Calculated properties

When tetragonal Al4ZnCu3Y2 [P-4m2] is calculated with r2SCAN, the width of the hyperbolic region is 0.00 eV and the average interband ε₂ between 800 and 2500 nm is 29.
We ran r2SCAN on tetragonal Zn3Au4MgCa2 [P-4m2] and found that its width of the hyperbolic region is 0.00 eV and its average interband ε₂ between 800 and 2500 nm is 53.
When tetragonal Al3AuLa4 [P4/mmm] is calculated with r2SCAN, the width of the hyperbolic region is 0.00 eV and the average interband ε₂ between 800 and 2500 nm is 36.
We ran r2SCAN on Mg3Ga4Al [Pmma] and found that its width of the hyperbolic region is 0.00 eV and its average interband ε₂ between 800 and 2500 nm is 79.
When tetragonal In5AgSr [P4/mmm] is calculated with r2SCAN, the width of the hyperbolic region is 0.00 eV and the average interband ε₂ between 800 and 2500 nm is 48.
We ran r2SCAN on monoclinic Ti3HfSc2N6 [C2/m] and found that its width of the hyperbolic region is 0.00 eV and its average interband ε₂ between 800 and 2500 nm is 15.
We ran r2SCAN on tetragonal Ga4ZnCu3Ca2 [P-4m2] and found that its width of the hyperbolic region is 0.00 eV and its average interband ε₂ between 800 and 2500 nm is 28.
When monoclinic Ga3AgZr3 [C2/m] is calculated with r2SCAN, the width of the hyperbolic region is 0.00 eV and the average interband ε₂ between 800 and 2500 nm is 34.
When orthorhombic In5Pd6Hf [Cmmm] is calculated with r2SCAN, the width of the hyperbolic region is 0.00 eV and the average interband ε₂ between 800 and 2500 nm is 37.
When tetragonal Sn7Pd5 [I4mm] is calculated with r2SCAN, the width of the hyperbolic region is 0.00 eV and the average interband ε₂ between 800 and 2500 nm is 56.
We ran r2SCAN on rhombohedral InZn2Ba [R3m] and found that its width of the hyperbolic region is 0.21 eV and its average interband ε₂ between 800 and 2500 nm is 30.
When monoclinic La4GeBiSe2 [P2/m] is calculated with r2SCAN+rVV10, the width of the hyperbolic region is 0.00 eV and the average interband ε₂ between 800 and 2500 nm is 4.2.
When orthorhombic Al5Pd6Zr [Cmmm] is calculated with r2SCAN, the width of the hyperbolic region is 0.00 eV and the average interband ε₂ between 800 and 2500 nm is 33.
When Ba2Pd2Ga [R-3m] is calculated with r2SCAN+rVV10, the width of the hyperbolic region is 0.00 eV and the average interband ε₂ between 800 and 2500 nm is 21.
When Pt2NiSn [P4/mmm] is calculated with r2SCAN, the width of the hyperbolic region is 0.00 eV and the average interband ε₂ between 800 and 2500 nm is 37.
When tetragonal ScLaB12 [P4/mmm] is calculated with r2SCAN, the width of the hyperbolic region is 0.00 eV and the average interband ε₂ between 800 and 2500 nm is 8.4.